Simulation summary

TASK run on gallium aluminum phosphide (Ga2AlP3) (I-4m2, no. 119), biaxially strained by +1% in the (001) plane finished: computed band gap Eg = 2.34 eV
HISS run on B2NP (R3m, no. 160), biaxially strained by +0.75% in the (0001) plane finished: computed band gap Eg = 1.56 eV
r2SCAN+D3(BJ) run on Li2ZrCl6 (R-3) (remark: doubtful) finished: conduction-band effective mass = 3.25 mₑ
SCAN+rVV10 run on zinc mercury titanium oxide (ZnHgTi2O6) (R3, no. 146), [0001] axis strained uniaxially by +2.4% finished: strain energy Es = 3.063 meV/atom, σ (uniaxial, tension positive) = 3.984 GPa
AM05 run on Ba-Rh-Ga compound BaRhGa3 (I4mm, no. 107) finished: electronic density of states near the Fermi level (within about 0.2 eV) = 0.614 states/eV per atom
HSE06+D3 run on PS (C2/c, no. 15), pressurized to 3 GPa (remark: without LO-TO splitting) finished: highest phonon wavenumber at q = 0 (without LO–TO splitting) = 498 cm⁻¹
HSE06+BSE run on copper gold aluminum oxide (CuAuAl2O4) (P-6m2, no. 187), 1/1 SL finished: Eb^exc of the direct-exciton ground state = 0.287 eV, lowest bright exciton energy = 2.827 eV, index of refraction at 589 nm (excitons included) = 3.043
GGA-PBEsol run on Cu3PS4 (P-43m, no. 215) finished: bulk elastic modulus = 94 GPa